DFT results

Ba5Ga2Se8 (space group Cmce); r²SCAN, of the electrons alone, at long wavelengths; double refraction: 0.061; refractive index n: 2.386
BaRh2Sb2 (space group I4/mmm), element: Sb; r²SCAN+rVV10, harmonic; RMS displacement of Sb along one axis at 298 K (r2SCAN+rVV10): 0.099 Å
AgHgAuS2 (space group C2/c); r2SCAN; highest Γ-point phonon frequency without LO–TO splitting: 366 cm-1
BaGaSiH (space group P-3m1); HSE06; computed minimum direct energy gap: 0.30 eV
BaZnAsH (space group P3m1); HSE06; computed minimum direct energy gap: 2.04 eV
LiBS4 (space group C2/c); r2SCAN; net magnetization: 0.00 Bohr magnetons per atom
Ag2PdI6 (space group C2/m); r²SCAN+rVV10 (remark: without LO-TO splitting); ω_max(Γ): 197 cm-1
N2BrCl (space group Pmma); r²SCAN+D4; net magnetization: 0.00 Bohr magnetons per atom